DFT results

We ran r2SCAN+rVV10 on the band of the bend of OH bonded to Ge (the higher in wavenumber of 2 such; one mode per cell) at the reacting site after the step Ge-O-H* + Hf(NMe2)4 → Ge-O-Hf(NMe2)3* + HNMe2 (earlier: GeCl4 binds at O-H and loses Cl as HCl, then H2O replaces the grafted group's Cl with OH, releasing HCl (three times)) on α-cristobalite SiO2(101) surface with 4.9 single silanol groups per nm² (slab model with a cell area of 1.6 nm²) (remark: such values missed their lab check in r2SCAN+rVV10; the product may have lower forms) and found that its harmonic vibrational frequency is 1298 cm⁻¹.